DFT results

## monoclinic TaTiW4 [C2/m, No. 12]
PBEsol+DMFT results
long-time d-shell moment in the paramagnet (maximum over sites): 0.095 Bohr magnetons
max. instantaneous d moment: 1.586 Bohr magnetons
quasiparticle mass enhancement 1/Z: 1.030

## orthorhombic IrCo2Cu2Al [Imm2, No. 44], at 6 GPa
PBEsol+DMFT results
long-time d-shell moment in the paramagnet (maximum over sites): 0.865 Bohr magnetons
max. instantaneous d moment: 1.575 Bohr magnetons
quasiparticle mass enhancement 1/Z: 2.297

## tetragonal CrV2ZnN [P4/mmm, No. 123], in the unit cell of CrFe2ZnN
PBEsol+DMFT results
long-time d-shell moment in the paramagnet (maximum over sites): 0.593 Bohr magnetons
max. instantaneous d moment: 2.060 Bohr magnetons
quasiparticle mass enhancement 1/Z: 1.445

## trigonal PdNi2InSb [P3m1, No. 156]
PBEsol+DMFT results
long-time d-shell moment in the paramagnet (maximum over sites): 0.094 Bohr magnetons
max. instantaneous d moment: 0.982 Bohr magnetons
quasiparticle mass enhancement 1/Z: 1.282

## monoclinic Gd2Mn2O7 [C2/m, No. 12]
PBEsol+DMFT results
long-time d-shell moment in the paramagnet (maximum over sites): 2.792 Bohr magnetons
max. instantaneous d moment: 3.083 Bohr magnetons

## tetragonal FeSn4 [P4/mcc, No. 124]
PBEsol+DMFT results
long-time d-shell moment in the paramagnet (maximum over sites): 0.460 Bohr magnetons
max. instantaneous d moment: 1.768 Bohr magnetons
quasiparticle mass enhancement 1/Z: 1.460

## hexagonal MnNi6Zn [P-6m2, No. 187]
PBEsol+DMFT results
long-time d-shell moment in the paramagnet (maximum over sites): 3.464 Bohr magnetons
max. instantaneous d moment: 3.638 Bohr magnetons

## FePTe4 [C2/m]
PBEsol+DMFT results
long-time d-shell moment in the paramagnet (maximum over sites): 0.718 Bohr magnetons
max. instantaneous d moment: 1.805 Bohr magnetons
quasiparticle mass enhancement 1/Z: 1.594

## trigonal Sr2LaFe3O9 [P-3m1, No. 164], biaxial ε∥ = -1%, (0001) plane
PBEsol+DMFT results
long-time d-shell moment in the paramagnet (maximum over sites): 3.980 Bohr magnetons
max. instantaneous d moment: 4.106 Bohr magnetons

## cubic Co [Pm-3n, No. 223]
PBEsol+DMFT results
long-time d-shell moment in the paramagnet (maximum over sites): 0.946 Bohr magnetons
max. instantaneous d moment: 1.656 Bohr magnetons
quasiparticle mass enhancement 1/Z: 2.522

## orthorhombic MnFe2Pb3 [Cmmm, No. 65]
PBEsol+DMFT results
long-time d-shell moment in the paramagnet (maximum over sites): 3.373 Bohr magnetons
max. instantaneous d moment: 3.554 Bohr magnetons

## orthorhombic ZrFeH [Pmma, No. 51]
PBEsol+DMFT results
long-time d-shell moment in the paramagnet (maximum over sites): 0.771 Bohr magnetons
max. instantaneous d moment: 1.807 Bohr magnetons
quasiparticle mass enhancement 1/Z: 2.189

## tetragonal Cr2Au3Cu [P4/mmm, No. 123]
PBEsol+DMFT results
remark: not the ground state
long-time d-shell moment in the paramagnet (maximum over sites): 4.318 Bohr magnetons
max. instantaneous d moment: 4.405 Bohr magnetons

## Fe3Pd3Mn2 [Pmmm]
PBEsol+DMFT results
remark: not the ground state
long-time d-shell moment in the paramagnet (maximum over sites): 3.860 Bohr magnetons
max. instantaneous d moment: 3.961 Bohr magnetons

## monoclinic V2Pt2S6TeSe [Cm, No. 8], in the unit cell of Nb2Pt2S6TeSe
PBEsol+DMFT results
long-time d-shell moment in the paramagnet (maximum over sites): 1.019 Bohr magnetons
max. instantaneous d moment: 1.976 Bohr magnetons
quasiparticle mass enhancement 1/Z: 2.241

## orthorhombic CaPdSn2 [Cmcm, No. 63]
PBEsol+DMFT results
long-time d-shell moment in the paramagnet (maximum over sites): 0.010 Bohr magnetons
max. instantaneous d moment: 0.658 Bohr magnetons
quasiparticle mass enhancement 1/Z: 1.004

## Ti2Co4AlCu [P4/mmm], at 10 GPa
PBEsol+DMFT results
long-time d-shell moment in the paramagnet (maximum over sites): 0.090 Bohr magnetons
max. instantaneous d moment: 1.610 Bohr magnetons
quasiparticle mass enhancement 1/Z: 1.266

## Sr3Rh7Cu2 [R-3m], at 10 GPa
PBEsol+DMFT results
long-time d-shell moment in the paramagnet (maximum over sites): 0.136 Bohr magnetons
max. instantaneous d moment: 1.160 Bohr magnetons
quasiparticle mass enhancement 1/Z: 1.219

## HfCoPdIn [P42/mmc]
PBEsol+DMFT results
long-time d-shell moment in the paramagnet (maximum over sites): 0.605 Bohr magnetons
max. instantaneous d moment: 1.513 Bohr magnetons
quasiparticle mass enhancement 1/Z: 1.898

## ScAsRu2O6 [C2/m]
PBEsol+DMFT results
long-time d-shell moment in the paramagnet (maximum over sites): 0.370 Bohr magnetons
max. instantaneous d moment: 1.541 Bohr magnetons
quasiparticle mass enhancement 1/Z: 1.360

## tetragonal LuFeC2 [P4/nmm, No. 129]
PBEsol+DMFT results
long-time d-shell moment in the paramagnet (maximum over sites): 0.545 Bohr magnetons
max. instantaneous d moment: 1.812 Bohr magnetons
quasiparticle mass enhancement 1/Z: 1.595

## trigonal TiSn2NbSe8 [P3m1, No. 156]
PBEsol+DMFT results
long-time d-shell moment in the paramagnet (maximum over sites): 0.270 Bohr magnetons
max. instantaneous d moment: 1.722 Bohr magnetons
quasiparticle mass enhancement 1/Z: 1.185

## rhombohedral Fe2Pt3Ni2 [R3m, No. 160]
PBEsol+DMFT results
long-time d-shell moment in the paramagnet (maximum over sites): 2.539 Bohr magnetons
max. instantaneous d moment: 2.782 Bohr magnetons

## orthorhombic Sn2VReS8 [Imm2, No. 44]
PBEsol+DMFT results
long-time d-shell moment in the paramagnet (maximum over sites): 0.267 Bohr magnetons
max. instantaneous d moment: 1.859 Bohr magnetons
quasiparticle mass enhancement 1/Z: 1.273

## rhombohedral CoPtAl6 [R3m, No. 160]
PBEsol+DMFT results
long-time d-shell moment in the paramagnet (maximum over sites): 0.595 Bohr magnetons
max. instantaneous d moment: 1.541 Bohr magnetons
quasiparticle mass enhancement 1/Z: 1.421

## trigonal VW2Se6 [P-31m, No. 162]
PBEsol+DMFT results
long-time d-shell moment in the paramagnet (maximum over sites): 0.398 Bohr magnetons
max. instantaneous d moment: 1.935 Bohr magnetons
quasiparticle mass enhancement 1/Z: 1.200

## tetragonal CrPt6Pb [P4/mmm, No. 123]
PBEsol+DMFT results
long-time d-shell moment in the paramagnet (maximum over sites): 3.454 Bohr magnetons
max. instantaneous d moment: 3.703 Bohr magnetons

## tetragonal Co9ZnGa2 [P4/mmm, No. 123], biaxial ε∥ = -4.5%, (001) plane
PBEsol+DMFT results
long-time d-shell moment in the paramagnet (maximum over sites): 0.786 Bohr magnetons
max. instantaneous d moment: 1.567 Bohr magnetons
quasiparticle mass enhancement 1/Z: 2.249

## trigonal Nb2MoS2Se4 [P3m1, No. 156]
PBEsol+DMFT results
long-time d-shell moment in the paramagnet (maximum over sites): 0.255 Bohr magnetons
max. instantaneous d moment: 1.753 Bohr magnetons
quasiparticle mass enhancement 1/Z: 1.165

## cubic PdTaF6 [Fm-3m, No. 225]
PBEsol+DMFT results
long-time d-shell moment in the paramagnet (maximum over sites): 0.973 Bohr magnetons
max. instantaneous d moment: 1.004 Bohr magnetons

## orthorhombic NiCoSe3 [Cmc21, No. 36]
PBEsol+DMFT results
long-time d-shell moment in the paramagnet (maximum over sites): 0.252 Bohr magnetons
max. instantaneous d moment: 1.436 Bohr magnetons
quasiparticle mass enhancement 1/Z: 1.345

## tetragonal MnIrCoAl [P4222, No. 93]
PBEsol+DMFT results
long-time d-shell moment in the paramagnet (maximum over sites): 3.643 Bohr magnetons
max. instantaneous d moment: 3.794 Bohr magnetons